{"formula": "InCa₂NaS₄", "sg": "Cmmm", "xc": "HSEsol", "E_f [eV atom⁻¹]": -1.68}
{"formula": "YbLuMgSi2", "sg": "Cmmm", "xc": "r2SCAN", "E_f [eV atom⁻¹]": -0.66}